compound & method & nearest-neighbor Ru distance at the saddle point of the minimum-barrier hop [angstrom] & z_TS − z_top(clean) for the lowest-barrier hop [angstrom] & Bader charge at the transition state for the most favourable hop [e] & magnitude of the adatom's Hirshfeld spin moment at the transition state of the lowest-barrier hop [μ_B] \\
\hline
one Co adatom on strained Ru(0001) (ε_xx = ε_yy = +1.5%) & r2SCAN+rVV10 & 2.36 & 1.84 & 0.21 & 2.28 \\